Calculated properties

1. InSbSe2Te (R3m), on the lattice of BiSbSe2Te: DFT (LDA) shear modulus (Hill average) 8.43 GPa, Young's modulus (Hill average) 22.55 GPa, elastic constant C11 68.13 GPa, elastic constant C12 31.57 GPa, elastic constant C13 13.41 GPa